* KScSn2O6 (P4/mmm, tetragonal): PBE ρ 5.287 g/cc, average nearest-neighbor distance 2.169 Å, unit-cell parameter a 4.022 Å, unit-cell parameter c 8.107 Å, Sn-site bond length averaged over the 6 nearest neighbours 2.039 Å